Calculated properties

DFT-PBEsol run on Na-B co-doped wurtzite ZnO with 8.33% Na and 8.33% B on the cation sites, zero external stress, random alloy modelled by one Zn40Na4B4O48 SQS (remark: not checked against measurements) finished: basal-plane static dielectric constant at fixed strain = 9.96, ε_∥(0) for E ∥ c at fixed strain = 11.42
r2SCAN+rVV10 run on wurtzite AlN with 2.08% of the anions replaced by As, no applied stress or strain, modeled with an Al48N47As cell finished: basal-plane static dielectric constant at fixed strain = 7.96, ε_∥(0) for E ∥ c at fixed strain = 9.53
DFT-r2SCAN run on Na-In co-doped wurtzite ZnO with 25% Na and 25% In on the cation sites, zero external stress, random alloy modelled by one Zn24Na12In12O48 SQS (remark: not checked against measurements) finished: basal-plane static dielectric constant at fixed strain = 12.06, ε_∥(0) for E ∥ c at fixed strain = 12.84
DFT-PBEsol run on Be-Si co-doped wurtzite GaN with 4.17% Be and 4.17% Si on the cation sites, zero external stress, random alloy modelled by one Ga44Be2Si2N48 SQS (remark: not checked against measurements) finished: basal-plane static dielectric constant at fixed strain = 10.14, ε_∥(0) for E ∥ c at fixed strain = 11.23